| Crystal | Space group | Case | Method | Remark | Result |
|---|---|---|---|---|---|
| Ti₄Si₃Ge | No. 69 | neutral V_{Ti} (site 2 of 2), 32-atom simulation cell | DFT-PBE | - | electronic DOS in a window of about ±0.4 eV centered on the Fermi energy 0.686 states/eV per atom |
| Sc₄Ir₇Si₆ (scandium iridium silicide) | No. 229 | neutral V_{Ir} (6-fold site), 34-atom simulation cell | DFT-r2SCAN | - | electronic DOS in a window of about ±0.4 eV centered on the Fermi energy 0.442 states/eV per atom |
| vanadium aluminum carbide MAX phase | No. 194 | Cl_{C}, 12.5% Cl doping | DFT-PBEsol | - | electronic DOS in a window of about ±0.4 eV centered on the Fermi energy 0.590 states/eV per atom |
| In₂PAs | No. 166 | Si_{As}, 14.3% Si doping | DFT-r2SCAN | - | electronic DOS in a window of about ±0.4 eV centered on the Fermi energy 0.426 states/eV per atom |
| NbWS₄ (niobium tungsten sulfide) | No. 187 | neutral Wᵢ, 24-atom simulation cell | GFN1-xTB (tight binding) | doubtful: the average over energy may be far from the value at the Fermi level itself, and can even change the other way | electronic DOS in a window of about ±0.4 eV centered on the Fermi energy 0.430 states/eV per atom |
| Ti₃CN₂ | No. 164 | neutral V_{Ti} (next to 3 C and 3 N), 24-atom simulation cell | DFT-PBE | - | electronic DOS in a window of about ±0.4 eV centered on the Fermi energy 0.253 states/eV per atom |
| Zn5Ga | P-6m2 | - | DFT-PBEsol | - | electronic DOS in a window of about ±0.4 eV centered on the Fermi energy 0.266 states/eV per atom |
| Zr₂Si (dizirconium silicide) | No. 140 | Hf_{Zr}, 1 of 16 replaced | DFT-PBEsol | - | electronic DOS in a window of about ±0.4 eV centered on the Fermi energy 0.564 states/eV per atom |
| Ru-Cu-Al compound Ru₅Cu₂Al₇ | No. 123 | Ge_{Al} (site 2 of 4), 14.3% Ge doping | SCAN | - | electronic DOS in a window of about ±0.4 eV centered on the Fermi energy 0.381 states/eV per atom |
| cubic Laves phase Au₂Bi | - | neutral Bi_{Au}, 24-atom simulation cell | DFT-PBE | doubtful | electronic DOS in a window of about ±0.4 eV centered on the Fermi energy 0.368 states/eV per atom |
| Li-Ga compound Li₃Ga₂ | No. 166 | neutral Cᵢ, 35-atom simulation cell | DFT-r2SCAN | - | electronic DOS in a window of about ±0.4 eV centered on the Fermi energy 0.195 states/eV per atom |
| V₂W₅N₇ (vanadium tungsten nitride) | No. 38 | C_{N} (site 7 of 7), 14.3% C doping | DFT-PBE | - | electronic DOS in a window of about ±0.4 eV centered on the Fermi energy 0.447 states/eV per atom |
| güggenite (MgCu₂O₃) | - | - | DFT (LDA) | - | electronic DOS in a window of about ±0.4 eV centered on the Fermi energy 0.351 states/eV per atom |
| Si₂CGe | No. 156 | B_{C}, 1 of 9 replaced | RPBE | - | electronic DOS in a window of about ±0.4 eV centered on the Fermi energy 0.182 states/eV per atom |
| Zr-Mo compound ZrMo₂ | No. 141 | neutral V_{Zr}, biaxial ε_∥ = -0.8% on (001), 24 atoms/cell | DFT-r2SCAN | - | electronic DOS in a window of about ±0.4 eV centered on the Fermi energy 0.814 states/eV per atom |
| SrCaHfRuO₆ | No. 82 | - | rSCAN | - | electronic DOS in a window of about ±0.4 eV centered on the Fermi energy 0.247 states/eV per atom; spin polarisation of the electronic states near the Fermi level -99.22 %; largest local magnetic moment (spin contribution) 1.447 Bohr magnetons |
| Pd₂Se₃S | No. 7 | As_{Se} (site 2 of 3), 16.7% As doping | DFT (LDA) | - | electronic DOS in a window of about ±0.4 eV centered on the Fermi energy 0.525 states/eV per atom |
| fcc Ir | Fm-3m | Fe substituting for Ir, 1 in 27 | DFT (LDA) | - | electronic DOS in a window of about ±0.4 eV centered on the Fermi energy 0.894 states/eV per atom; spin polarisation of the electronic states near the Fermi level 2.79 %; total magnetic moment per cell 1.18 Bohr magnetons; largest local magnetic moment (spin contribution) 1.648 Bohr magnetons |
| TiMoS₄ (titanium molybdenum sulfide) | No. 187 | In_{Ti}, 1 of 4 replaced | r²SCAN+D3(BJ) | - | electronic DOS in a window of about ±0.4 eV centered on the Fermi energy 0.188 states/eV per atom |
| Ga₄AlN₃P₂ | No. 160 | Si_{N} (next to 1 Al and 3 Ga), 11.1% Si doping | PBE+D3 | doubtful | electronic DOS in a window of about ±0.4 eV centered on the Fermi energy 0.122 states/eV per atom |
| Ru-Cu-Al compound RuCuAl₄ | No. 166 | - | DFT-PBEsol | - | electronic DOS in a window of about ±0.4 eV centered on the Fermi energy 0.403 states/eV per atom |
| Ca-Hg-Bi compound CaHgBi | No. 216 | Mg_{Hg}, 1 of 8 replaced | vdW-DF | - | electronic DOS in a window of about ±0.4 eV centered on the Fermi energy 0.510 states/eV per atom |
| Sn₂SiGe₃ | No. 156 | neutral Snᵢ, 24-atom simulation cell | DFT-PBEsol | - | electronic DOS in a window of about ±0.4 eV centered on the Fermi energy 0.190 states/eV per atom |
| Ga₂AlN₂As | No. 156 | neutral V_{As}, 24-atom simulation cell | DFT-PBEsol | - | electronic DOS in a window of about ±0.4 eV centered on the Fermi energy 0.206 states/eV per atom |